First-principles data

When Cl substituting for Al at the Σ3 (112)[1-10] symmetric tilt grain boundary in RhAl with the CsCl structure (1 solute atom per 0.87 nm²) is calculated with DFT-r2SCAN (remark: not checked against measurements), the min E_seg vs. substitutional solute in bulk RhAl (E_seg < 0: segregation favored) is -0.91 eV.